PdPt₂Cu in R3̄m by DFT (r2SCAN) → spectral reflectance R(λ) at 450 nm 64 %, spectral reflectance R(λ) at 550 nm 70 %, spectral reflectance R(λ) at 633 nm 72 %, spectral reflectance R(λ) at 650 nm 73 %
La₄Co₂Pd in I4̄2d by DFT (r2SCAN) → DOS at E_F 0.30 per eV per atom
CaAu2InGa in P4/nmm by DFT (r2SCAN) → bare intraband plasma frequency ħω_p 5.43 eV, lowest of the three principal unscreened plasma energies 2.95 eV, lowest plasmon frequency 10.51 eV, plasmonic quality factor −ε_1/ε_2 at 633 nm 1.0, solar energy absorption of an opaque layer 27 %, light transmittance τ_v of a 10 nm layer 33 %
C₁₂H₁₂Cl₂GaN in P2₁ by hybrid DFT (HSE06) → theoretical lowest direct bandgap 3.94 eV, theoretical band gap with SOC 3.92 eV